DFT results

| Crystal | Space group | Case | lab value | Theory | Remark | Surface energy per unit area [J/m^2] |
|---|---|---|---|---|---|---|
| In2GaSb3 | P3m1, #156 | (11-20) surface, 6.8 Å slab | - | PET-OMat-S (machine-learned potential) | - | 0.37 |
| Ag2CuSn | Pmn21, #31 | (100) surface, 9.2 Å slab | - | DFT-PBEsol | - | 0.81 |
| GaInO3 | R3c, #161 | (11-20) surface, 7.9 Å slab | - | DFT (r2SCAN) | - | 1.42 |
| InAlN2 | Pmc21, #26 | (010) surface, 11.5 Å slab | - | DFT-PBE | doubtful: it includes the strain energy of another functional's geometry | 1.49 |
| W3Ge2Si4 | Fmm2, #42 | (010) surface, 13.8 Å slab | - | DFT-PBE | doubtful: it includes the strain energy of another functional's geometry | 1.88 |
| Ga3AlN4 | P3m1, #156 | (11-20) surface, 7.9 Å slab | - | PET-OMat-S (machine-learned potential) | - | 1.81 |
| InB2Sb3 | Imm2, #44 | (100) surface, 7.9 Å slab | - | DFT-PBE | - | 0.49 |
| wurtzite GaAs | P63mc, #186 | (11-20) surface, 8.1 Å slab | GaAs (F-43m): surface energy 0.76 J/m² (single crystal, (110) face, double cantilever beam) | MACE-MPA-0 (machine-learned potential) | - | 0.51 |